Simulation summary

formula; symmetry; theory; remark; result
CsTlTeF₆; #143; hybrid DFT (HSE06); -; "calculated least direct gap 5.78 eV; calculated band gap with spin-orbit coupling 5.24 eV; calculated least direct gap with spin-orbit coupling 5.38 eV"
Ag6Br5Cl; P3m1; r2SCAN+rVV10 shifted to the HSE06 gap; -; "refractive index at long wavelengths 2.05; electronic permittivity 4.19; refractive index at 589 nm 2.15; birefringence at long wavelengths 0.082; birefringence at 589 nm 0.119; onset of direct absorption at 1 per μm 2.50 eV"
La₂NiPt₄Ga₃; #115; DFT (r2SCAN); -; "mean Bader basin volume (La) 20.7 Å³; mean Bader basin volume (Ni) 13.6 Å³; mean Bader basin volume (Pt) 23.2 Å³; mean Bader basin volume (Ga) 13.8 Å³"
Ba₂Au₄ZnGe₃; #115; DFT (r2SCAN); -; "shear modulus 28.1 GPa; Young's modulus 74.6 GPa; Poisson ratio 0.33; density 9.88 g/cm³; hydrostatic bulk modulus 72.9 GPa; universal anisotropy index 0.69"
Cu₁₅Al₄Sn; #123; DFT (r2SCAN); -; states at Fermi level with spin-orbit coupling 0.26 per eV per atom
La₃Cu₂Ag₄; #12; DFT (r2SCAN); -; elastic constant (C46) 3.8 GPa
TiNi15Sn4; P4/mmm; DFT (r2SCAN); -; "electrons per atom (filled shells, Ti 3d) 2.9; band centre from the Fermi level (filled shells, Ti 3d) -2.63 eV; electrons per atom (filled shells, Ni 3d) 8.9; band centre from the Fermi level (filled shells, Ni 3d) -1.81 eV; electrons per atom (filled shells, Sn 5s) 1.5; band centre from the Fermi level (filled shells, Sn 5s) -8.55 eV"
CuAu4Ga2; R-3m; DFT (r2SCAN); -; "permittivity at 633 nm (ε1) -15; permittivity at 633 nm (ε2) 5.9"
Ba₂ScIrO₆; #225; DFT (r2SCAN); -; bulk modulus 164 GPa
Y₂Rh₄IrB₄; #69; DFT (r2SCAN); -; resistivity times mean free path along worst axis 27.7 ×10⁻¹⁶ Ω m²
Y₅CuW₈O₃₂; #5; r2SCAN shifted to the HSE06 gap; -; "refractive index at 589 nm (at 44° from a) 2.27; refractive index at 589 nm (along b) 2.28; refractive index at 589 nm (at 23° from c) 2.41"
Sr₂AgAu₄Ga₃; #115; DFT (r2SCAN); -; "reflectance (450 nm) 66 %; reflectance (550 nm) 71 %; reflectance (633 nm) 73 %; reflectance (650 nm) 73 %"
ScZrZn2Ga2; P-3m1; DFT (r2SCAN); -; "plasma frequency 3.47 eV; rms Fermi velocity 4.49 ×10⁵ m/s; resistivity times mean free path 19.5 ×10⁻¹⁶ Ω m²; lowest plasma frequency 2.89 eV; highest plasma frequency 3.73 eV; resistivity times mean free path along best axis 17.3 ×10⁻¹⁶ Ω m²"
Ba₅Pd₂Bi; #140; DFT (r2SCAN); metallic, and in good metals electrons carry most of the heat; "bulk over shear modulus 2.53; longitudinal sound speed 2.46 km/s; transverse sound speed 1.25 km/s; mean sound speed 1.40 km/s; Debye temperature 124 K; minimum lattice thermal conductivity 0.24 W/(m K)"
K₄Ba₂GeP₄; #9; r2SCAN+rVV10 shifted to the HSE06 gap; -; "refractive index at 589 nm (at 28° from a) 2.77; refractive index at 589 nm (along b) 2.86; refractive index at 589 nm (at 30° from c) 2.90"
NaCr₂PaO₈; #119; DFT (r2SCAN); -; volume 13 Å³ per atom